{"compound": "gaseous Zr(NMe2)3(SMe)", "system": "name: tris(dimethylamido)(methanethiolato)zirconium", "method": "ωB97M-V//ωB97X-D3(BJ)", "Zr 4d AO contribution to the excess-electron MO (optimized anion) [%]": 84, "C 2p AO contribution to the excess-electron MO (optimized anion) [%]": 4, "fraction of the relaxed anion's excess-electron orbital outside the occupied free-atom shells [%]": 4, "r.m.s. radius of the attached electron's orbital in the geometry-optimised anion [Å]": 1.8}